iron platinum tin oxide FePtSnO6 in P4_2nm by r²SCAN+U => Vzz at the Fe nucleus 3.60 ×10²¹ V/m², EFG asymmetry parameter η at the Fe site 0.43, Vzz at the Sn nucleus 7.54 ×10²¹ V/m², EFG asymmetry parameter η at the Sn site 0.08
Sc4CP2 in Pbam by r2SCAN => Vzz at the C nucleus -1.42 ×10²¹ V/m², EFG asymmetry parameter η at the C site 0.73, Vzz at the P nucleus 2.44 ×10²¹ V/m², EFG asymmetry parameter η at the P site 0.12
intermetallic Mg3PdAu2Ga3 in P-62m by r2SCAN => Vzz at the Mg nucleus -0.46 ×10²¹ V/m², EFG asymmetry parameter η at the Mg site 0.30, magnitude of the Mg quadrupole coupling constant 2.23 MHz, highest ν_NQR(Mg) 0.659 MHz, Vzz at the Pd nucleus 4.54 ×10²¹ V/m², EFG asymmetry parameter η at the Pd site 0.00
Rb2Sn3Cl8 in C2/m by r²SCAN+rVV10 => Vzz at the Rb nucleus 2.32 ×10²¹ V/m², EFG asymmetry parameter η at the Rb site 0.43, magnitude of the Rb quadrupole coupling constant 7.48 MHz, highest ν_NQR(Rb) 3.86 MHz
intermetallic Ba2Sr3Mg4 in P-3m1 by r2SCAN => Vzz at the Ba nucleus 1.48 ×10²¹ V/m², EFG asymmetry parameter η at the Ba site 0.00, magnitude of the Ba quadrupole coupling constant 8.47 MHz, highest ν_NQR(Ba) 4.24 MHz
FrGa(SO4)2 in P-3 by r2SCAN => Vzz at the Fr nucleus 4.96 ×10²¹ V/m², EFG asymmetry parameter η at the Fr site 0.00, Vzz at the Ga nucleus 0.016 ×10²¹ V/m², EFG asymmetry parameter η at the Ga site 0.00, magnitude of the Ga quadrupole coupling constant 0.066 MHz, highest ν_NQR(Ga) 0.033 MHz
cerium palladium silicide Ce2Pd21Si6 in Fm-3m by r2SCAN => Vzz at the Ce nucleus 0.00 ×10²¹ V/m², Vzz at the Si nucleus 1.94 ×10²¹ V/m², EFG asymmetry parameter η at the Si site 0.00
strontium-intercalated graphite (SrC6) by r2SCAN => Vzz at the Sr nucleus -9.64 ×10²¹ V/m², EFG asymmetry parameter η at the Sr site 0.00, magnitude of the Sr quadrupole coupling constant 71.1 MHz, highest ν_NQR(Sr) 11.9 MHz, Vzz at the C nucleus 0.72 ×10²¹ V/m², EFG asymmetry parameter η at the C site 0.03
Cs2SnBr2F4 in I4/mmm by r²SCAN+rVV10 => Vzz at the Br nucleus 33.3 ×10²¹ V/m², EFG asymmetry parameter η at the Br site 0.00, magnitude of the Br quadrupole coupling constant 249 MHz, highest ν_NQR(Br) 124 MHz, Vzz at the F nucleus 10.4 ×10²¹ V/m², EFG asymmetry parameter η at the F site 0.12
intermetallic AgAuZn in Imm2 by r2SCAN => Vzz at the Ag nucleus -2.05 ×10²¹ V/m², EFG asymmetry parameter η at the Ag site 0.69, Vzz at the Zn nucleus 1.20 ×10²¹ V/m², EFG asymmetry parameter η at the Zn site 0.22, magnitude of the Zn quadrupole coupling constant 3.55 MHz, highest ν_NQR(Zn) 1.05 MHz
Rb2Pt(CO3)2 in C2/m by r2SCAN => Vzz at the Rb nucleus 1.33 ×10²¹ V/m², EFG asymmetry parameter η at the Rb site 0.52, magnitude of the Rb quadrupole coupling constant 4.30 MHz, highest ν_NQR(Rb) 2.25 MHz, Vzz at the C nucleus 2.90 ×10²¹ V/m², EFG asymmetry parameter η at the C site 0.45
silver copper indium fluoride AgCuInF6 in C2/c by r²SCAN+U => Vzz at the In nucleus 5.77 ×10²¹ V/m², EFG asymmetry parameter η at the In site 0.39, magnitude of the In quadrupole coupling constant 108 MHz, highest ν_NQR(In) 17.7 MHz